A Mo atom (in F5Mo; bonded to 5 F, and to Pt of the surface) of the adsorbed product of the step MoF6 → MoF5* + F* on bare (111)-oriented platinum surface (areal coverage of 0.94 per square nanometer) was studied in PBEsol ΔSCF on r2SCAN+rVV10 geometries (remark: its lab check passed, but had no case like this; the program warned about the relaxation's electronic state; its calibration, in a metal, may not carry over; the product may have lower forms; less sure for a transition metal in a compound), where its Mo 3d5/2 core-level binding energy (CLBE, Fermi-level reference, aligned to one measured peak) equals 230.99 eV. Within PBEsol ΔSCF on r2SCAN+rVV10 geometries, a Mo atom (in Cl2MoO2; bonded to 2 O and 2 Cl, and to Cl of the surface) of reacted MoO2Cl2 (turned into Cl3MoO2 (with Cl from the slab, on Si)) on Si0.5Ge0.5(100)-(2×1), with one Cl on each dimer atom (coverage 0.82 per nm²) (remark: its lab check passed, but had no case like this; one random arrangement of the alloy; its calibration, in a metal, may not carry over; other products may be lower; less sure, as electrons probably drifted into a level that the hole pulls down; functionals disagree widely; less sure for a transition metal in a compound) is found to have a BE(Mo 3d5/2) relative to E_vac of the surface prior to adsorption (single-line experimental calibration) of 236.55 eV. Within r2SCAN ΔSCF on r2SCAN+rVV10 geometries, a surface Mo atom (bonded to 10 Mo, and to O of the adsorbate; 1.2 Å below the adsorbate-free surface's top heavy atom) beside reacted 2,2,6,6-tetramethyl-3,5-heptanedione (enol) (split into C11H19O2 (on Mo) and H (on O)) on Mo(110) slab with a p(2×1) array of O adatoms in threefold-coordinated hollows (½ monolayer) (areal coverage of 0.55 per square nanometer) (remark: its lab check passed, but had no case like this; other products may be lower) is found to have a Mo 3d5/2 core-level binding energy (CLBE, Fermi-level reference, aligned to one measured peak) of 227.71 eV, a molybdenum 3d5/2 core-electron binding energy shift (ΔCEBE) from the same level in the substrate of -0.19 eV, an initial-state contribution to the Mo 3d5/2 core-level shift relative to the substrate peak of -0.03 eV and a final-state component of the Mo 3d5/2 CLS (referenced to the substrate line) of -0.16 eV. Within HSE06 ΔSCF on r2SCAN+rVV10 geometries, a Mo atom (bonded to 6 F, and to O of the surface) of intact adsorbed MoF6 on hydroxylated wurtzite ZnO(0001), with 5.6 bridging OH per nm² (coverage 0.92 per nm²) (remark: its lab check passed, but had no case like this; the slab has an unscreened polarization field; partly dissociated, with a bond stretched by over 18%; the slab's own field lowers the top's lines by roughly 0.2 eV against the substrate's; its calibration, in a metal, may not carry over; a bond of the surface opens; less sure, as electrons probably drifted into a level that the hole pulls down; functionals disagree widely; less sure for a transition metal in a compound) is found to have a BE(Mo 3d5/2) relative to E_vac of the surface prior to adsorption (single-line experimental calibration) of 237.95 eV.